Calculated properties

Within DFT (PBEsol), the band of the skeletal bend at Al bonded to C and three O (mixed with the rock of CH3 bonded to C; one mode per cell) at the reacting site after the step O-SiMe3* + [AlMe2(OiPr)]2 → O-Al2Me3(OiPr)2* + SiMe4 (earlier: SiMe3(NMe2) binds at O-H and loses NMe2 as HNMe2) on α-cristobalite SiO₂(101) slab bearing 4.9 single silanols (≡Si-OH) per square nanometer of surface (simulation cell of 1.6 nm²) (remark: not checked against measurements; the product may have lower forms; less sure, as it couples to atoms that were held; rough, from few k-points) is found to have an IR band intensity per simulation cell (sum over both field directions parallel to the surface) of 19 km/mol.
Within ωB97M-V/C-PCM//B3LYP-D4, wet-chemical scission of the titanium silicate model compound SiF₃–OTi(OH)₃ at its Si–O linkage by F⁻ in aqueous medium (associative attack at 1 molar etchant, with 3 more water molecules included explicitly) (remark: this method missed its lab check; the metal has fewer neighbors than in many solids, so may react far more easily than its film; the metal may hold too few waters; forms with a further bridge, which can be much lower, were left out) is found to have a maximum Gibbs energy rise from the reactants or any minimum to a later transition state at 25 °C of 49.3 kJ mol⁻¹ and a log10 of the pseudo-first-order Eyring rate constant per bond in s⁻¹ at 25 °C and 1 mol/L etchant of 4.2.
Ag on Hf's site in monoclinic HfO2 [P21/c] (charge +2, spin 1/2, about C1 symmetry, nucleus: Hf with 7 O at 2.01 to 2.28 Å, 2.2 Å from the atom with the most spin, mean of 2 alike) was studied in DD-PBE0 on HSE06 geometries, where its Voronoi spin population of the atom equals -0.010 electrons.
Within HSE06 hybrid DFT, In on Ga's site next to a vacancy of N in wurtzite GaN [P63mc] (charge +2, spin 1/2, about Cs symmetry, nucleus: In with 3 N at 2.10 to 2.11 Å, part of the defect and with the most spin) (remark: the isotropic part lacks core polarization) is found to have an A(¹¹⁵In) principal value (smallest in magnitude) of 616 MHz, an intermediate-magnitude principal value of the ¹¹⁵In hyperfine tensor of 617 MHz and a principal ¹¹⁵In hyperfine coupling constant of largest magnitude of 903 MHz.
The C-Sc pair (C_{O}–Sc_{Hf}) in hafnium zirconate [Pc, #7] (polar orthorhombic phase, Hf and Zr in alternate (001) planes, charge 0, spin 1/2, on the O site with 2 Hf and 1 Zr at a mean 2.11 Å, about C1 symmetry, nucleus: Sc with 6 O at 2.03 to 2.28 Å and 1 C at 2.26 Å, part of the defect, 2.26 Å from the atom with the most spin) was studied in DD-PBE0 on HSE06 geometries (remark: this charge is never the stable one), where its Voronoi spin population of the atom equals 0.008 electrons.
A C atom (bonded to 2 H, C and S) of intact adsorbed HexSH on OH-terminated anatase TiO₂(001) (4.7 terminal OH nm⁻²) (adsorption density 0.78 nm⁻²) was studied in r²SCAN ΔSCF on r²SCAN+rVV10 geometries (remark: its lab check passed, but had no case like this; the real surface's full reconstruction is left out), where its C 1s binding energy (referenced to the vacuum level of the adsorbate-free surface, calibrated to one measured line) equals 290.91 eV.
Within HISS, Au on Al's site in alpha-Al2O3 [R-3c] (net spin 2 μB at charge 0 and 1 μB at charge -1) (remark: this method missed its lab check) is found to have a charge-state transition level (0/−1) referenced to the VBM of 4.21 eV and a charge-state transition level (0/−1) under the CBM of 5.24 eV.
Within rev-vdW-DF2, the band of the Sn-H stretch of SnH bonded to three Si (one mode per cell) at the reacting site before the step H* + H* → H2(g) (at the two atoms of one dimer (Si-H and Sn-H)) on 2×1 Si(001) surface (clean except at the reaction site) (simulation cell of 2.4 nm²) is found to have a wave number (harmonic) of 1789 1/cm.
Within LAK with a full core hole on r²SCAN geometries, an O atom (neighbours Ga at 1.84 Å (which has 4 O), Ga at 1.85 Å (4 O), Zn at 1.98 Å (4 O)) in amorphous In-Ga-Zn-O (In:Ga:Zn = 2:1:2) (melt-quench model no. 7, without defects, 1 eV smearing, energy calibration from the experimental ZnO peak position) (remark: not checked against measurements; a learned potential made the glass) is found to have an O K-edge absorption intensity at the top of peak 1 of 2 (as a cross section) of 1.43 Mb and an O K-edge XANES peak height (absolute cross section, 2nd of 2 peaks) of 0.88 Mb.
Within RPBE//rev-vdW-DF2, SiCl₄* on acac-precovered NiSi(111) (mixed Ni–Si termination, 1.9 acac ligands/nm²) (1.54 nm² cell, acac: acetylacetonate) (remark: the same calculation in rev-vdW-DF2 missed its lab check on clean surfaces) is found to have a ΔE_ads (negative for stable adsorption) of 0.28 eV.
Within r²SCAN with a full core hole, the mean spectrum of 8 random O atoms in amorphous oxide of Ga and Zn in the atomic ratio 2:1 (melt-quench model no. 8, without defects, 1 eV smearing, energy calibration from the experimental ZnO peak position) (remark: not checked against measurements; a learned potential made the glass) is found to have an O K-edge XAS cross section at the maximum of the sole peak of 1.09 Mb.
Si on Hf's site near the interface of monoclinic HfO2(001) on amorphous SiO2 (m-HfO₂, 0.4 Å from interface 2, 7×O coordination) was studied in HSE06 hybrid DFT (remark: one site in one model; includes a wider rearrangement of the stack; involves a charge at which the stack's own anions bond to each other; this method missed its lab check), where its disproportionation energy U_eff for 2 D^q → D^(q+1) + D^(q−1), q = +1 equals -0.62 eV.
gaseous Sc(NMe2)3 (name: tris(dimethylamido)scandium) was studied in ωB97M-V without VV10//ωB97X-D3(BJ) (remark: not checked against measurements), where its mean electronic polarisability at zero frequency equals 21.8 Å3.
diffusion of ruthenium in bulk rhodium was studied in RPBE (remark: the same calculation in r2SCAN missed its lab check), where its energy penalty for substitutional occupancy by Ru relative to its most stable state there equals 0.00 eV.
N diffusion along the coincidence interface of Ru(0001) with Ti-terminated TiN(111) (matched at 16:13 surface cells, rotated by 13.9°, TiN strained by 0.3% and 0.3%) was studied in DFT (PBEsol) (remark: the same calculation in r2SCAN missed its lab check; an idealized interface), where its interstitial N E_m ∥ [2-1-10] equals 2.53 eV and its interstitial N E_m ∥ [01-10] equals 2.53 eV.
CH₂NH₂_ads → CH₂_ads + NH₂_ads on ScSi(010) (Sc/Si-term., c < a < b) was studied in RPBE//rev-vdW-DF2, where its forward activation barrier from the adsorbed reactant equals 1.19 eV.
Ru(PF₃) on CO-precovered Ru(0001) (5.9 CO/nm²) (A = 1.02 nm²) was studied in r²SCAN+rVV10//rev-vdW-DF2 (remark: the same calculation in rev-vdW-DF2 missed its lab check on clean surfaces; a bond is so stretched that an adsorbate may be little more than its pieces; a ligand is bound by another atom than usual), where its shift in adsorption energy vs. the clean surface (positive if weaker) equals 0.43 eV.
Within ωB97M-V//ωB97X-D3(BJ), gaseous SbCl3(NMe3) (name: trichloro(trimethylamine)antimony) is found to have an antimony 5p content of the orbital containing the added electron in the relaxed negative ion of 77 %, a chlorine 3p content of the orbital containing the added electron in the relaxed negative ion of 21 % and a √⟨r²⟩ of the excess-electron orbital at the anion's equilibrium structure of 2.0 Å.
An O atom (neighbours Zn at 1.95 Å (which has 4 O), Zn at 1.96 Å (4 O), Zn at 2.01 Å (4 O), Zn at 2.07 Å (4 O)) in amorphous oxide of Ga and Zn in the atomic ratio 1:5 (melt-quench model no. 6, without defects, 1 eV smearing, energy calibration from the experimental ZnO peak position) was studied in r²SCAN with a full core hole (remark: not checked against measurements; a learned potential made the glass), where its O K-edge absorption intensity at the top of peak 1 of 3 (as a cross section) equals 1.02 Mb, its O K-edge XANES peak height (absolute cross section, 2nd of 3 peaks) equals 0.82 Mb and its absolute height of the 3rd of 3 oxygen K-edge absorption peaks equals 0.61 Mb.
an intermediate of the gas-phase ligand exchange TaH3Cp2 + AlH3 → TaH4Cp + AlH2Cp (total spin 0, having both the existing and the new bonds) was studied in r²SCAN-D4//ωB97X-D3(BJ) (remark: not checked against measurements), where its enthalpy relative to the separated reactants at 298 K equals -15.6 kJ mol⁻¹.
the cleavage of the Si–Si bond in the Si cluster model Si(OH)₃-SiH₂SiH₃ by aqueous F⁻ (associative attack at 1 molar etchant, with 3 more water molecules included explicitly) was studied in PBE0-D3(BJ)/SMD//B3LYP-D4 (remark: this method missed its lab check), where its maximum Gibbs energy rise from the reactants or any minimum to a later transition state at 25 °C equals 43.9 kJ mol⁻¹ and its log10 of the pseudo-first-order Eyring rate constant per bond in s⁻¹ at 25 °C and 1 mol/L etchant equals 5.1.
gaseous Mo(C6H6) (name: (benzene)molybdenum) was studied in binary-encounter-Bethe (BEB) theory on G0W0 levels//ωB97X-D3(BJ) (remark: not checked against measurements), where its σ_max (total electron-impact ionization) equals 24.8 Å² and its electron impact energy at maximum σ_ion equals 64 eV.
the reaction Hf(CpH)(NH2)Cl2* → Hf(CpH)Cl2* + NH2* on Hf/N-terminated HfN(100) was studied in r²SCAN+rVV10//rev-vdW-DF2 (remark: this method puts whole depositions too far uphill), where its energy of reaction with all species adsorbed separately equals 0.49 eV.
Be_Ta in a-Cu₅₀Ta₅₀ (unweighted average over sites) was studied in PBEsol on r²SCAN geometries (remark: the same calculation in r2SCAN missed its lab check; a learned potential made the glass; only 2 sites gave a value; sites were chosen for an easy hop of the host's atom), where its ΔQ relative to Ta self-diffusion (ΔE_m − E_b, vacancy mechanism, E_b > 0 for attraction) equals 0.28 eV.